Computed values

With transition-state theory on ωB97M-V//r²SCAN+rVV10, we obtain for tricarbonyl(trimethylenemethane)ruthenium adsorbed on a full inhibitor layer of benzotriazole (bound by benzotriazole + OH* → C6H4N3* + H2O; 2.1 per nm²), less one molecule per cell, on amorphous SiO2 with 4.1 OH per nm² (1.45 nm² cell, gas at 10 Pa) (remark: not checked against measurements; one patch of a glass that a learned potential made; the reference layer relaxed to a lower form; the slab has a lower form; with estimated vibrations) a log10(equilibrium coverage) of the molecularly adsorbed species at 250 °C, as a fraction of sites and with reactions neglected of -6.8. Calculations on bis(tert-butylimido)bis(dimethylamido)molybdenum adsorbed on a full inhibitor layer of acetylacetone (enol) (bound by Hacac → C5H7O2* + ½ H2; 2.7 per nm²), less one molecule per cell, on bare W(110) (1.48 nm² cell, gas at 10 Pa) with transition-state theory on optB88-vdW//r²SCAN+rVV10 (remark: not checked against measurements; the inhibitors move aside, over an unknown barrier; with estimated vibrations) yield a log10(equilibrium coverage) of the molecularly adsorbed species at 250 °C, as a fraction of sites and with reactions neglected of -15.3. With transition-state theory on r²SCAN+rVV10, we obtain for tricarbonyl(trimethylenemethane)ruthenium adsorbed on amorphous Si$_{3}$N$_{4}$, surface groups: 4.3 NH$_{2}$/nm² + 4.3 NH/nm² (1.16 nm² surface unit cell, gas-phase pressure of 10 Pa) (remark: not checked against measurements; one patch of a glass that a learned potential made; the slab has a lower form) a log10(equilibrium coverage) of the molecularly adsorbed species at 250 °C, as a fraction of sites and with reactions neglected of -7.4. Calculations on tricarbonyl(1,3-cyclohexadiene)ruthenium adsorbed on a full inhibitor layer of (dimethylamino)trimethylsilane (bound by SiMe3(NMe2) → SiC5H14N* + ½ H2; 1.9 per nm²), less one molecule per cell, on bare Ru(0001) surface (1.57 nm² surface unit cell, gas-phase pressure of 10 Pa) with transition-state theory on rev-vdW-DF2//r²SCAN+rVV10 (remark: not checked against measurements; the inhibitors move aside, over an unknown barrier; with estimated vibrations) yield a log10(equilibrium coverage) of the molecularly adsorbed species at 250 °C, as a fraction of sites and with reactions neglected of 0.0.